First-principles data

With r²SCAN, we obtain for ScIr3B [Pbam] an incompressibility of 275 GPa.

With r2SCAN+rVV10, we obtain for a (110)-oriented surface of monoclinic Bi1 K1 Mg2 Se1 [P2₁/c] a surface energy σ of 0.52 J m⁻².